Calculated properties

Calculations on the reaction Ru(dmbd)(CO)3* + O* → Ru(CO)3* + CH3C(CH2)C(CH2)(CH3)O* on Ru(0001) precovered with 5.0 O per nm² (1.59 nm² cell, dmbd: 2,3-dimethylbutadiene) with RPBE//rev-vdW-DF2 (remark: only an estimate, as no saddle converged) yield an Ea relative to separately adsorbed reactants of 3.35 eV. With RPBE//rev-vdW-DF2, we obtain for the elementary step MoO(CH3)F3* + H* → MoOF3* + CH4* on Mo(110) (remark: only an estimate, as no saddle converged) an Ea relative to separately adsorbed reactants of 1.31 eV.